First-principles data

rev-vdW-DF2//r2SCAN+rVV10 predicts that the etch step (*Ge)(*GeH)2Ge• + XeF2(g) → (*Ge)(*GeH)2GeF + XeF(g) (the dangling bond taking F from XeF2) on H/Ge(110) at a coverage of one H on every top-layer Ge atom (in-plane cell area of 1.36 nm²) (remark: not checked against measurements) has an adsorption energy E_ads before reaction (negative = exothermic) of -0.32 eV.

r2SCAN gives a single N-for-O substitution in amorphous-phase InGaZnO4 (charge -1, as a nitride ion, with N bonded to Ga at 1.89 Å, Zn at 1.90 Å, Ga at 1.91 Å, In at 2.20 Å) (remark: a learned potential made the glass) a highest defect-mode frequency in the harmonic, fixed-host approximation of 752 cm-1 and a Bader charge q_Bader of that N of -1.61 e.

r2SCAN gives a tantalum interstitial defect in zircon (ZrSiO4) (in the lowest-energy configuration along its migration path) (remark: the supercell may bias an open shell's anisotropy; not checked against measurements) a min eig(Pij), elastic dipole tensor, q = +2, EF − E_VBM = 0 (positive for expansion) of 15.2 eV, a middle eigenvalue of the elastic dipole tensor, charge state +2, EF at the valence band maximum (positive for lattice expansion) of 15.8 eV and a P1 in the +2 charge state for EF = Ev (elastic dipole principal values ordered P1 ≥ P2 ≥ P3, positive for dilatation of the crystal) of 32.9 eV.

RPBE//rev-vdW-DF2 predicts that Ni(Me-amd)2 adsorbed on Ni/Si-terminated NiSi(111) precovered with 7.8 Ni per nm² (1.54 nm² cell, Me-amd: N,N'-dimethylacetamidinate) (remark: the same calculation in rev-vdW-DF2 missed its lab check on clean surfaces; the surface itself rearranges) has an adsorption energy E_ads (negative = bound) of -2.35 eV and an E_ads − E_ads(clean surface), positive if weaker of 0.01 eV.

r2SCAN predicts that a Zn atom (bonded to 4 O; 2.45 Å from the defect) at interstitial H (charge +1; as a hydroxyl; nearest metals Zn at 2.4 Å, Zn at 2.4 Å, Zn at 2.4 Å, Zn at 2.6 Å and In at 2.7 Å) in non-crystalline In–Ga–Zn oxide with [In]:[Ga]:[Zn] = 1:1:4 (remark: not checked against measurements; a learned potential made the glass; includes a lasting rearrangement of the glass; without the cell's charged background, about 0.2 eV higher per unit of positive charge; with the core hole its sign may differ) has an initial-state ΔBE(Zn 1s) vs. the Zn mean in the defect-free film of -0.02 eV and an initial-state ΔBE(Zn 1s) vs. the same atom without the defect of 0.12 eV.

HSE06 gives a nitrogen interstitial defect in gallium(III) arsenide (energetically preferred configuration in each charge state) a shift of the defect formation energy on -1.5% hydrostatic volume change, q = -1, Fermi level pinned at the valence band maximum of 71 meV, a shift of the defect formation energy on +1.5% hydrostatic volume change, q = -1, Fermi level pinned at the valence band maximum of -71 meV, an E_f(ε) − E_f(0) for charge state q = -1 with EF at the VBM, biaxial strain ε = -2% in the (001) plane, most favorable orientation of -239 meV, an E_f(ε) − E_f(0) for charge state q = -1 with EF at the VBM, biaxial strain ε = +2% in the (001) plane, most favorable orientation of -373 meV, an E_form(ε = -1%) − E_form(ε = 0), uniaxial σ ∥ [110], q = -1, EF = EV, lowest-energy orientation of -123 meV and an E_form(ε = +1%) − E_form(ε = 0), uniaxial σ ∥ [110], q = -1, EF = EV, lowest-energy orientation of -103 meV.

rev-vdW-DF2 predicts that Al(N(CH3)2)(iPr-amd) adsorbed on Al/Cu-terminated η2-CuAl(001) (axes b < c < a) (iPr-amd: N,N'-diisopropylacetamidinate) has a longest C-N bond length in the adsorbate of 1.48 Å.

r2SCAN predicts that an O atom (bonded to 2 In and 1 Ga at 1.84 to 2.13 Å) (the higher in coupling of 2 such) in amorphous In-Ga-O with In:Ga = 1:2 (pristine structure from quench run 8) (remark: such values missed their lab check; a learned potential made the glass) has a ¹⁷O quadrupole coupling C_Q (eQV_zz/h) of 6.09 MHz and a η (EFG) of 0.38.

ωB97M-V//ωB97X-D3(BJ) predicts that gaseous W(CO)5(SMe2) (name: pentacarbonyl(dimethyl sulfide)tungsten) has a C 2p component of the MO hosting the attached electron after dissociation of the anion of 45 %, a W 5d component of the MO hosting the attached electron after dissociation of the anion of 20 %, an O 2p component of the MO hosting the attached electron after dissociation of the anion of 19 %, a W 6s component of the MO hosting the attached electron after dissociation of the anion of 4 %, an excess-electron MO character beyond the occupied free-atom AO shells in the dissociated anion of 8 % and an excess-electron orbital RMS radius, dissociated anion of 2.2 Å.

r2SCAN on r2SCAN+rVV10 geometries predicts that intact adsorbed AlEt3 on dehydrated a-SiO2 surface carrying free OH groups (1.4 per nm²) alongside strained, exposed Si atoms (surface coverage 0.69 nm⁻²) (remark: one small patch, and a learned potential made the glass; the surface is metastable, as it has a lower form; at best metastable, as a reacted form is lower) has a ΔE_vac (adsorbate-covered minus adsorbate-free surface) of 0.26 eV.

r2SCAN+rVV10 + spin-orbit coupling gives substitutional defect Bi_Mo in an unsupported 2H-MoTe2 sheet one monolayer thick (remark: such values missed their lab check) a (−/2−) double acceptor level above the valence band of 1.28 eV, a (−/2−) double acceptor level below the conduction band of -0.25 eV and a Fermi-level position of the -1/-2 charge-state transition, with the vacuum level as zero of -3.66 eV.

r2SCAN gives a niobium-for-aluminum substitution in ruthenium aluminide (Pm-3m, no. 221) (element-rich limits at μi = μi(pure element) or where a vacancy formation energy reaches zero, other compounds neglected) (remark: not checked against measurements) a heat of solution of bulk niobium at the Ru-rich limit of -1.65 eV and a heat of solution of bulk niobium at the Al-rich limit of -0.23 eV.